DFT results

Ti, (001) slab, thickness t ≈ 12 Å | DFT (PBE) | lattice parameter a 2.902 Å | average nearest-neighbor distance ⟨dNN⟩ 2.828 Å | thickness t measured between outermost atomic centres 10.10 Å
Ge2N2O (space group Cmc21, orthorhombic), (010) surface, film 5.8 angstroms in thickness | DFT (PBEsol) | calculated bandgap energy 1.62 eV
Ni6TlAlN2 (space group P4/mmm, tetragonal) | DFT (r2SCAN) | second-order elastic constant C33 300.4 GPa | second-order elastic constant C44 53.04 GPa
Sn2Ge2S3Te (space group Pm, monoclinic) | B3PW91 | calculated bandgap energy 1.23 eV